When a Zr dopant on a Sc site (Zr_Sc) in CaScZn₄ intermetallic (No. 216) (1 in 4) is calculated with LDA, the D(E) averaged from about 0.4 eV below to about 0.4 eV above E_F is 0.628 states/eV per atom.
We ran r2SCAN on Sc4AsTe4 (I4/m) and found that its D(E) averaged from about 0.4 eV below to about 0.4 eV above E_F is 0.418 states/eV per atom, its G_H is 35.31 GPa, its E_VRH is 86.44 GPa, its c11 is 107.9 GPa, its c12 is 19.30 GPa and its c13 is 21.80 GPa.
We ran MS0 on Cr substituting for W in WAl5 (P6322) (1 in 6) and found that its D(E) averaged from about 0.4 eV below to about 0.4 eV above E_F is 0.196 states/eV per atom.
When neutral H at an interstitial site (Hᵢ) in ScZn₂Ge (scandium zinc germanide) (No. 123) (32-atom cell) is calculated with WC, the D(E) averaged from about 0.4 eV below to about 0.4 eV above E_F is 0.307 states/eV per atom.
When a neutral Sc interstitial in Mg2Sc6N (Fm-3m) (36-atom cell) is calculated with MS-B86bl, the D(E) averaged from about 0.4 eV below to about 0.4 eV above E_F is 1.031 states/eV per atom.
When a neutral Nb vacancy (V_Nb) (site 2 of 2) in ZrNb₂N₃ (zirconium niobium nitride) (No. 155) (48-atom cell) is calculated with r²SCAN+SOC, the D(E) averaged from about 0.4 eV below to about 0.4 eV above E_F is 0.309 states/eV per atom.
When an Ag dopant on an Au site (Ag_Au) in Zr₂AuAl₂ intermetallic (No. 127) (1 in 8) is calculated with AM05, the D(E) averaged from about 0.4 eV below to about 0.4 eV above E_F is 0.453 states/eV per atom.
When CaCuSn intermetallic (No. 129) is calculated with vdW-DF3-opt2, the D(E) averaged from about 0.4 eV below to about 0.4 eV above E_F is 0.489 states/eV per atom.
We ran r²SCAN+SOC on a K dopant on a Ba site (K_Ba) (7-fold site) in Ba₃Zn₃Ga intermetallic (No. 2) (1 in 12) and found that its D(E) averaged from about 0.4 eV below to about 0.4 eV above E_F is 0.751 states/eV per atom.
We ran LDA on a Br dopant on a Te site (Br_Te) (site 1 of 3) in Ba₂AlTe₄ (barium aluminum telluride) (No. 11) (1 in 16) (remark: doubtful) and found that its D(E) averaged from about 0.4 eV below to about 0.4 eV above E_F is 0.122 states/eV per atom.
When YbGd2In3 (P-3m1) is calculated with PBEsol+SOC (remark: 4f moments left out), the D(E) averaged from about 0.4 eV below to about 0.4 eV above E_F is 1.370 states/eV per atom, the highest spin magnetic moment among all atomic sites is 6.777 μB and the largest magnitude of the atomic orbital moment μ_L is 0.111 μB.
We ran LDA on a Mn dopant on a Si site (Mn_Si) in SnGe₆Si (No. 8) (1 in 4) and found that its D(E) averaged from about 0.4 eV below to about 0.4 eV above E_F is 0.139 states/eV per atom, its spin polarization near the Fermi level is -3.80 %, its total spin moment per cell is 3.422 μB and its highest spin magnetic moment among all atomic sites is 3.743 μB.